First-principles data

With r²SCAN, we obtain for AlB2-type zirconium diboride (P6/mmm, no. 191) an average linear coefficient of thermal expansion (CTE) at 1000 K of 7.4 ppm/K and an average linear coefficient of thermal expansion (CTE) at 1300 K of 7.5 ppm/K.
With r2SCAN + spin-orbit coupling, we obtain for n-type carriers in AlAgP2S6 (C2, no. 5) a thermoelectric power at 600 K and a carrier density of 1e+18 cm⁻³ of -510 uV/K, a thermoelectric power at 600 K and a carrier density of 1e+19 cm⁻³ of -317 uV/K, a thermoelectric power at 600 K and a carrier density of 1e+20 cm⁻³ of -161 uV/K and a thermoelectric power at 600 K and a carrier density of 1e+21 cm⁻³ of -115 uV/K.